DFT results

AlB3N3Sb (Cm) / LAK / density of states within about 0.2 eV of the Fermi level: 0.091 states/eV per atom
BaMo2O4 (I41/amd), on the lattice of CaMo2O4 / r2SCAN0 / calculated smallest direct gap: 3.080 eV / largest spin moment on one atom: 1.755 μB
BaCaAuSb (F-43m) / r2SCAN meta-GGA / energy of formation: -1.02 eV per atom
CsNbO3 (R3m) / MACE-MPA-0 (machine-learned potential) / energy of formation: -2.41 eV per atom
Li2MgZnH6 (R3), at 12 GPa / r2SCAN meta-GGA / change in volume: -17.29 %
La2AuCu (Pm) / GGA-PBEsol / density of states within about 0.2 eV of the Fermi level: 0.889 states/eV per atom / mean Fermi velocity: 2.867 10⁵ m/s / shear modulus (Hill average): 12.16 GPa / Young's modulus (Hill average): 34.21 GPa / Drude plasma energy (mean over directions): 3.227 eV / resistivity times mean free path, ρλ (mean over directions): 17.64 10⁻¹⁶ Ω m²
L12-ordered Au3Cu, +2% biaxial strain in the (110) plane, other dimensions held / HSE06 hybrid DFT / energy relative to the unstrained cell: 11.16 meV/atom / mean in-plane stress, positive in tension: 5.326 GPa
rocksalt LaP (Fm-3m) / PET-OMAD-S (machine-learned potential) / Poisson's ratio (Hill average): 0.366 / longitudinal speed of sound in a polycrystal: 4.153 km/s / transverse speed of sound in a polycrystal: 1.907 km/s / elastic Debye temperature: 213.4 K
FrGaTe2 (P63/mmc) / GGA-PBEsol / density of states within about 0.2 eV of the Fermi level: 0.255 states/eV per atom
HfZrSnTe6 (P3m1) / BEEF-vdW / density of states within about 0.2 eV of the Fermi level: 0.289 states/eV per atom
MgZn2Te3 (P31m) / PET-OMAD-S+D3(BJ) (machine-learned potential) / volume: 28.6 Å³ per atom
TaZnAl2 (I4/mmm) / HSE06 hybrid DFT / calculated band gap: 0.00 eV